Computed values

According to PBEsol, Ni at the Σ5 (001) twist grain boundary in fcc Cu (one solute atom per 0.64 nm²) (remark: the same calculation in r2SCAN missed its lab check) has a solute segregation energy to the lowest-energy site from a substitutional site in bulk Cu (negative if bound) of 0.02 eV.